First-principles data

- non-crystalline SiO₂ with 4.1 surface OH groups per square nanometer, reaction O-H* + MoCl5 → O-MoCl4* + HCl at a full inhibitor layer of tris(dimethylamino)(methyl)silane (bound by SiMe(NMe2)3 + H* → SiC5H15N2* + C2H7N; 1.4 per nm²), 1.45 nm² cell: r2SCAN+rVV10 (remark: not checked against measurements; from a constrained structure, not a true saddle; one patch of a glass that a learned potential made; the slab has a lower form) transition-state energy relative to the separated reactants -0.16 eV, inhibitor-induced shift in transition-state energy (inhibited minus uninhibited surface, each at its best site) 0.25 eV